DFT results

At the HSE06 on r2SCAN geometries level, an O atom (bonded to 2 In and 2 Zn; 3.29 Å from the defect) at interstitial H (charge -1; as H on metal; nearest metals Zn at 1.6 Å, Zn at 1.7 Å, Zn at 3.2 Å, Zn at 3.2 Å and Zn at 3.2 Å) in amorphous ternary oxide containing indium and zinc in a mole ratio of 1 to 2 (remark: such values missed their lab check; a learned potential made the glass; usually not the lowest form at this charge) shows a ¹⁷O quadrupole coupling constant (C_Q) of 4.78 MHz.

At the LAK on r2SCAN geometries level, an O atom (bonded to 3 Ga; 2.82 Å from the defect) at an O vacancy holding one H (charge -1; as H on metal; the missing O was bonded to 2 Ga and 1 Zn; nearest metals Ga at 1.6 Å, Zn at 2.0 Å, Ga at 2.9 Å, Zn at 3.0 Å and Zn at 3.3 Å) in amorphous ternary oxide containing gallium and zinc in a mole ratio of 1 to 5 (remark: such values missed their lab check; a learned potential made the glass; metals trap two of the electrons, and in HSE06 such forms are almost never as stable as charge +1) shows a ¹⁷O quadrupole coupling constant (C_Q) of 5.44 MHz.

At the DFT (r2SCAN) level, an O atom (bonded to 3 Ga; to 3 Ga and 1 Zn without the defect; 3.18 Å from the defect) at interstitial H (charge -1; as a hydroxyl; nearest metals Ga at 2.4 Å, Ga at 2.5 Å, Ga at 2.6 Å, Ga at 3.1 Å and Ga at 3.2 Å) in amorphous ternary oxide containing gallium and zinc in a mole ratio of 5 to 1 (remark: such values missed their lab check; a learned potential made the glass; metals trap two of the electrons; includes a lasting rearrangement of the glass) shows a ¹⁷O quadrupole coupling constant (C_Q) of 4.50 MHz and a quadrupolar asymmetry parameter ηQ of 0.76.

According to DFT (r2SCAN), an O atom (bonded to 1 In and 3 Ga; 3.63 Å from the defect) at an O vacancy (charge 0; the missing O was bonded to 1 In and 2 Ga; nearest metals In at 1.8 Å, Ga at 1.8 Å, Ga at 2.7 Å, Ga at 3.0 Å and In at 3.6 Å) in amorphous ternary oxide containing indium and gallium in a mole ratio of 2 to 1 (remark: such values missed their lab check; a learned potential made the glass; the structure isn't a minimum in HSE06; it may ionize in a larger cell) has a ¹⁷O quadrupole coupling constant (C_Q) of 4.08 MHz and a quadrupolar asymmetry parameter ηQ of 0.56.

According to DFT (r2SCAN), an O atom (bonded to 3 Ga; 2.84 Å from the defect) at an O vacancy holding one H (charge -1; as H on metal; the missing O was bonded to 2 Ga and 1 Zn; nearest metals Ga at 1.4 Å, Zn at 1.8 Å, Ga at 2.2 Å, Ga at 3.1 Å and Ga at 3.2 Å) in amorphous ternary oxide containing gallium and zinc in a mole ratio of 2 to 1 (remark: such values missed their lab check; a learned potential made the glass; metals trap two of the electrons) has a ¹⁷O quadrupole coupling constant (C_Q) of 6.26 MHz and a quadrupolar asymmetry parameter ηQ of 0.35.

At the DFT (r2SCAN) level, an O atom (bonded to 1 Ga and 2 Zn; 3.11 Å from the defect) at an O vacancy (charge 0; the missing O was bonded to 1 Ga and 2 Zn; nearest metals Ga at 1.5 Å, Zn at 1.6 Å, Zn at 1.7 Å, Zn at 3.5 Å and Zn at 3.6 Å) in amorphous ternary oxide containing gallium and zinc in a mole ratio of 1 to 1 (remark: such values missed their lab check; a learned potential made the glass) shows a ¹⁷O quadrupole coupling constant (C_Q) of 5.40 MHz and a quadrupolar asymmetry parameter ηQ of 0.71.

According to HSE06 on r2SCAN geometries, an O atom (bonded to 4 In; 2.63 Å from the defect) at interstitial H (charge -1; as a hydroxyl; nearest metals Ga at 2.5 Å, Ga at 2.6 Å, In at 2.7 Å, In at 3.2 Å and Ga at 3.2 Å) in amorphous ternary oxide containing indium and gallium in a mole ratio of 1 to 2 (remark: such values missed their lab check; a learned potential made the glass; metals trap two of the electrons, and in HSE06 such forms are almost never as stable as charge +1) has a ¹⁷O quadrupole coupling constant (C_Q) of -3.25 MHz.

At the DFT (r2SCAN) level, an O atom (bonded to 3 Ga; 2.63 Å from the defect) at interstitial H (charge -1; as H on metal; nearest metals Ga at 1.6 Å, Ga at 2.3 Å, Ga at 3.0 Å, Ga at 3.1 Å and Ga at 3.2 Å) in non-crystalline Ga2O3 (remark: such values missed their lab check; a learned potential made the glass; usually not the lowest form at this charge) shows a ¹⁷O quadrupole coupling constant (C_Q) of -3.41 MHz and a quadrupolar asymmetry parameter ηQ of 0.87.